AsBaPd$_2$Sn (P4/nmm, tetragonal) / r2SCAN meta-GGA / reflectivity at 450 nm: 25 % / reflectivity at 550 nm: 57 % / reflectivity at 633 nm: 62 % / reflectivity at 650 nm: 61 %
Hf$_2$InMn$_2$ (Cmmm, orthorhombic) / r2SCAN meta-GGA / intraband plasma frequency: 2.59 eV / r.m.s. Fermi speed: 2.67 ×10⁵ m/s / λ × ρ$_0$: 20.9 ×10⁻¹⁶ Ω m² / minimum plasma frequency: 1.53 eV / max. plasma freq.: 3.40 eV / ρλ product along the best axis: 12.7 ×10⁻¹⁶ Ω m²